Computed values

A surface Ta atom (bonded to 10 Ta, and to N of the adsorbate; 0.2 Å above the adsorbate-free surface's top heavy atom; one of 2 alike) beside intact adsorbed HfCp(NMe2)3 on bare Ta(110) slab (0.81 nm⁻² coverage) was studied in r2SCAN+rVV10 (remark: partly dissociated, with a bond stretched by over 18%), where its shortest bond length Ta-Ta equals 2.84 Å, its longest bond length Ta-Ta equals 3.37 Å and its bond length Ta-N (to the adsorbate) equals 2.36 Å.